Within r2SCAN meta-GGA, an O atom (bonded to 2 In and 1 Ga; 3.25 Å from the defect) at an O vacancy holding one H (charge -1; as H on metal; the missing O was bonded to 1 In and 2 Ga; nearest metals Ga at 1.6 Å, In at 1.6 Å, Ga at 2.2 Å, In at 3.1 Å and Ga at 3.6 Å) in amorphous InGaZnO₄ quenched at 3 K/ps (remark: not checked against measurements; a learned potential made the glass; metals trap two of the electrons, and in HSE06 such forms are almost never as stable as charge +1; without the cell's charged background, about 0.2 eV higher per unit of positive charge; with the core hole its sign may differ) is found to have an initial-state O 1s binding-energy shift (relative to its element's mean in the defect-free film) of -0.37 eV and an initial-state O 1s binding-energy shift (relative to the same atom without the defect) of -0.19 eV.